r2SCAN+rVV10 predicts that the reaction OH* + MeOH → OMe* + H2O (surface group's replacement) on hydroxylated hexagonal La2O3(0001), with 10.0 OH per nm² (1.20 nm² cell) has a length of the new La-O bond in the product of 2.52 Å.